Computed values

francium silver copper selenide FrAgCu2Se2 (C2/m)
functional: r2SCAN+rVV10 shifted to the HSE06 gap
refractive index extrapolated to infinite wavelength: 2.24
ε∞: 5.03
index of refraction at 589 nm: 2.44
zero-frequency electronic birefringence Δn(0): 0.167
Δn(589 nm): 0.336
direct absorption onset at α = 1 μm⁻¹: 2.66 eV

Ba4P2O (I4/mmm)
functional: r2SCAN+rVV10 shifted to the HSE06 gap
refractive index extrapolated to infinite wavelength: 2.68
ε∞: 7.20
index of refraction at 589 nm: 3.07
zero-frequency electronic birefringence Δn(0): 0.078
Δn(589 nm): 0.101
direct absorption onset at α = 1 μm⁻¹: 1.31 eV

C8H9F8N4NiP (C2/c)
functional: r2SCAN+rVV10 shifted to the HSE06 gap
refractive index extrapolated to infinite wavelength: 1.67
ε∞: 2.78
index of refraction at 589 nm: 1.70
zero-frequency electronic birefringence Δn(0): 0.128
Δn(589 nm): 0.138
reciprocal dispersive power: 30

rubidium lanthanum tin sulfide RbLaSnS4 (P21/m)
functional: r2SCAN+rVV10 shifted to the HSE06 gap
refractive index extrapolated to infinite wavelength: 2.20
ε∞: 4.85
index of refraction at 589 nm: 2.31
zero-frequency electronic birefringence Δn(0): 0.095
Δn(589 nm): 0.118
reciprocal dispersive power: 15

potassium uranium plutonium sulfide K2UPu2S6 (C2/m)
functional: r2SCAN+rVV10 shifted to the HSE06 gap
refractive index extrapolated to infinite wavelength: 2.19
ε∞: 4.78
index of refraction at 589 nm: 2.34
zero-frequency electronic birefringence Δn(0): 0.357
Δn(589 nm): 0.518
direct absorption onset at α = 1 μm⁻¹: 2.60 eV

Ca2Rb3Br3Cl4 (Immm)
functional: r2SCAN+rVV10 shifted to the HSE06 gap
refractive index extrapolated to infinite wavelength: 1.63
ε∞: 2.67
index of refraction at 589 nm: 1.66
zero-frequency electronic birefringence Δn(0): 0.012
Δn(589 nm): 0.014
reciprocal dispersive power: 40

Rh2S3 (Pbcn)
functional: r2SCAN shifted to the HSE06 gap
refractive index extrapolated to infinite wavelength: 4.11
ε∞: 16.9
index of refraction at 589 nm: 5.56
zero-frequency electronic birefringence Δn(0): 0.136
Δn(589 nm): 0.719
direct absorption onset at α = 1 μm⁻¹: 1.58 eV

potassium zinc neptunium oxide KZnNpO5 (C2/c)
functional: r2SCAN shifted to the HSE06 gap
refractive index extrapolated to infinite wavelength: 2.05
ε∞: 4.21
index of refraction at 589 nm: 2.14
zero-frequency electronic birefringence Δn(0): 0.034
Δn(589 nm): 0.035
reciprocal dispersive power: 14

C18H34N4O6 (P-1)
functional: r2SCAN+rVV10 shifted to the HSE06 gap
refractive index extrapolated to infinite wavelength: 1.60
ε∞: 2.57
index of refraction at 589 nm: 1.62
zero-frequency electronic birefringence Δn(0): 0.074
Δn(589 nm): 0.078
reciprocal dispersive power: 54

rubidium lead vanadium oxide RbPbVO4 (P21/m)
functional: r2SCAN shifted to the HSE06 gap
refractive index extrapolated to infinite wavelength: 1.90
ε∞: 3.60
index of refraction at 589 nm: 1.95
zero-frequency electronic birefringence Δn(0): 0.078
Δn(589 nm): 0.091
reciprocal dispersive power: 25

magnesium zinc oxide MgZn2O3 (Immm)
functional: r2SCAN shifted to the HSE06 gap
refractive index extrapolated to infinite wavelength: 1.92
ε∞: 3.70
index of refraction at 589 nm: 1.96
zero-frequency electronic birefringence Δn(0): 0.013
Δn(589 nm): 0.014
reciprocal dispersive power: 40

C5HBrClN3S (P21/c)
functional: r2SCAN+rVV10 shifted to the HSE06 gap
refractive index extrapolated to infinite wavelength: 1.99
ε∞: 3.96
index of refraction at 589 nm: 2.11
zero-frequency electronic birefringence Δn(0): 0.613
Δn(589 nm): 0.777
reciprocal dispersive power: 7.8

holmium cadmium rhodium oxide HoCdRhO4 (Imma)
functional: r2SCAN shifted to the HSE06 gap
refractive index extrapolated to infinite wavelength: 2.21
ε∞: 4.87
index of refraction at 589 nm: 2.31
zero-frequency electronic birefringence Δn(0): 0.093
Δn(589 nm): 0.115
direct absorption onset at α = 1 μm⁻¹: 2.84 eV

BaBePO4F (Cc)
functional: r2SCAN shifted to the HSE06 gap
refractive index extrapolated to infinite wavelength: 1.64
ε∞: 2.68
index of refraction at 589 nm: 1.65
zero-frequency electronic birefringence Δn(0): 0.008
Δn(589 nm): 0.009
reciprocal dispersive power: 83
observed: BaBePO4F (babefphite, I41/amd): refractive index = 1.632 (at 589 nm, along c)

manganese plutonium fluoride MnPuF6 (Fm-3m)
functional: r2SCAN+U shifted to the HSE06 gap
refractive index extrapolated to infinite wavelength: 1.65
ε∞: 2.71
index of refraction at 589 nm: 1.76
direct absorption onset at α = 1 μm⁻¹: 3.31 eV
theoretical energy difference ΔE (absorption onset minus band gap): 0.63 eV
direct absorption onset at α = 10 μm⁻¹: 3.36 eV

potassium neptunium tantalum oxide K4NpTa3O12 (Im-3m)
functional: r2SCAN shifted to the HSE06 gap
refractive index extrapolated to infinite wavelength: 2.06
ε∞: 4.22
index of refraction at 589 nm: 2.11
reciprocal dispersive power: 22
direct absorption onset at α = 1 μm⁻¹: 2.93 eV
theoretical energy difference ΔE (absorption onset minus band gap): 0.03 eV

K3CrPu2S6 (C2/m)
functional: r2SCAN shifted to the HSE06 gap
refractive index extrapolated to infinite wavelength: 2.37
ε∞: 5.63
index of refraction at 589 nm: 2.80
zero-frequency electronic birefringence Δn(0): 0.391
Δn(589 nm): 1.374
direct absorption onset at α = 1 μm⁻¹: 1.72 eV

EuNa2SiO4 (I-42m)
functional: r2SCAN shifted to the HSE06 gap
refractive index extrapolated to infinite wavelength: 1.67
ε∞: 2.80
index of refraction at 589 nm: 1.70
zero-frequency electronic birefringence Δn(0): 0.038
Δn(589 nm): 0.038
reciprocal dispersive power: 34

Cs3RhBr6 (C2/m)
functional: r2SCAN+rVV10 shifted to the HSE06 gap
refractive index extrapolated to infinite wavelength: 1.85
ε∞: 3.42
index of refraction at 589 nm: 1.92
zero-frequency electronic birefringence Δn(0): 0.021
Δn(589 nm): 0.024
reciprocal dispersive power: 17

Sc-Mg-Ir-Sn compound ScMgIrSn (F-43m)
functional: r2SCAN shifted to the HSE06 gap
refractive index extrapolated to infinite wavelength: 4.19
ε∞: 17.6
index of refraction at 589 nm: 5.19
direct absorption onset at α = 1 μm⁻¹: 1.45 eV
theoretical energy difference ΔE (absorption onset minus band gap): 0.40 eV
direct absorption onset at α = 10 μm⁻¹: 1.87 eV

EuScB2O6 (R-3)
functional: r2SCAN shifted to the HSE06 gap
refractive index extrapolated to infinite wavelength: 1.83
ε∞: 3.35
index of refraction at 589 nm: 1.89
zero-frequency electronic birefringence Δn(0): 0.117
Δn(589 nm): 0.153
reciprocal dispersive power: 14

C2H4N6O (Pnn2)
functional: r2SCAN+rVV10 shifted to the HSE06 gap
refractive index extrapolated to infinite wavelength: 1.69
ε∞: 2.85
index of refraction at 589 nm: 1.71
zero-frequency electronic birefringence Δn(0): 0.127
Δn(589 nm): 0.137
reciprocal dispersive power: 38

ytterbium actinium sulfide YbAcS3 (Cmcm)
functional: r2SCAN shifted to the HSE06 gap
refractive index extrapolated to infinite wavelength: 2.71
ε∞: 7.36
index of refraction at 589 nm: 3.21
zero-frequency electronic birefringence Δn(0): 0.064
Δn(589 nm): 1.032
direct absorption onset at α = 1 μm⁻¹: 1.84 eV

rubidium lead tribromide (RbPbBr3) (Pnma)
functional: r2SCAN+rVV10 shifted to the HSE06 gap
refractive index extrapolated to infinite wavelength: 2.01
ε∞: 4.04
index of refraction at 589 nm: 2.09
zero-frequency electronic birefringence Δn(0): 0.068
Δn(589 nm): 0.079
reciprocal dispersive power: 18

SrZnCo(PO4)2 (P-1)
functional: r2SCAN+U shifted to the HSE06 gap
refractive index extrapolated to infinite wavelength: 1.70
ε∞: 2.90
index of refraction at 589 nm: 1.72
zero-frequency electronic birefringence Δn(0): 0.033
Δn(589 nm): 0.035
reciprocal dispersive power: 64

HgAg2SiTeSe3 (Cm)
functional: r2SCAN+rVV10 shifted to the HSE06 gap
refractive index extrapolated to infinite wavelength: 2.96
ε∞: 8.76
index of refraction at 589 nm: 3.27
zero-frequency electronic birefringence Δn(0): 0.074
Δn(589 nm): 0.406
direct absorption onset at α = 1 μm⁻¹: 0.98 eV

thallium yttrium neptunium selenide Tl3YNp2Se6 (C2/m)
functional: r2SCAN+rVV10 shifted to the HSE06 gap
refractive index extrapolated to infinite wavelength: 2.74
ε∞: 7.50
index of refraction at 589 nm: 3.17
zero-frequency electronic birefringence Δn(0): 0.119
Δn(589 nm): 0.451
direct absorption onset at α = 1 μm⁻¹: 2.29 eV

magnesium dimolybdate (MgMo2O7) (P21/c)
functional: r2SCAN shifted to the HSE06 gap
remark: the DFT code lacked the memory to interpolate this spectrum, and summed it over its coarse mesh of k-points alone, so its values can be far off
refractive index extrapolated to infinite wavelength: 1.90
ε∞: 3.61
index of refraction at 589 nm: 1.95
zero-frequency electronic birefringence Δn(0): 0.089
Δn(589 nm): 0.092
reciprocal dispersive power: 27

calcium copper cobalt fluoride CaCuCo2F8 (Cmmm)
functional: r2SCAN+U shifted to the HSE06 gap
refractive index extrapolated to infinite wavelength: 1.51
ε∞: 2.27
index of refraction at 589 nm: 1.52
zero-frequency electronic birefringence Δn(0): 0.066
Δn(589 nm): 0.077
reciprocal dispersive power: 44

ordered Cs0.5K0.5H2 (P1)
functional: r2SCAN shifted to the HSE06 gap
refractive index extrapolated to infinite wavelength: 1.61
ε∞: 2.59
index of refraction at 589 nm: 1.66
zero-frequency electronic birefringence Δn(0): 0.059
Δn(589 nm): 0.067
reciprocal dispersive power: 16

K3TlF4 (I4/mmm)
functional: r2SCAN shifted to the HSE06 gap
refractive index extrapolated to infinite wavelength: 1.59
ε∞: 2.53
index of refraction at 589 nm: 1.62
zero-frequency electronic birefringence Δn(0): 0.017
Δn(589 nm): 0.021
reciprocal dispersive power: 32

Ra3Te2Se (P-3m1)
functional: r2SCAN shifted to the HSE06 gap+SOC
refractive index extrapolated to infinite wavelength: 2.25
ε∞: 5.07
index of refraction at 589 nm: 2.43
zero-frequency electronic birefringence Δn(0): 0.007
Δn(589 nm): 0.007
direct absorption onset at α = 1 μm⁻¹: 2.53 eV